Simulation summary

BiInAuPd5 (No. 71) | PET-OMAD-S (machine-learned potential) | energy of mixing from Pd5AuIn2 and Pd5AuBi2 in the I4/mmm structure -11.48 meV/atom